Computed values

We ran r2SCAN on a freestanding NW (wire axis ∥ [010], D = 1.36 nm) of Pd1 Si1 [Pnma, no. 62] (34 atoms per repeat, as Pd17Si17) and found that its density of states at the Fermi level is 0.418 states/(eV atom).

When a freestanding NW (wire axis ∥ [10-10], D = 0.42 nm) of Ti [P6$_{3}$/mmc, no. 194] (4 atoms per repeat) is calculated with PBEsol on rescaled r2SCAN geometries, the density of states at the Fermi level is 2.24 states/(eV atom).

When a freestanding 0.49 nm (110) film of Ni [Fm-3m, no. 225] (4 atomic layers) is calculated with r2SCAN on rescaled PBEsol geometries, the density of states at the Fermi level is 0.972 states/(eV atom).

When chromium atoms randomly occupying tungsten lattice sites in W [Im-3m, no. 229] (6.0 per 100 lattice sites) is calculated with LDA on PBEsol geometries, the density of states at the Fermi level is 0.50 states/(eV atom).

We ran r2SCAN on PBEsol geometries on non-crystalline Ru$_{45}$Ta$_{30}$N$_{25}$ (melt-quenched) (remark: a learned potential made the glass) and found that its density of states at the Fermi level is 0.58 states/(eV atom).

We ran PBEsol on randomly placed interstitial O atoms in Ni3Al [Pm-3m] (12.0 per 100 lattice sites, begun with parallel moments) (remark: any ferromagnetism of this host is weak, and may not be real) and found that its density of states at the Fermi level is 0.96 states/(eV atom).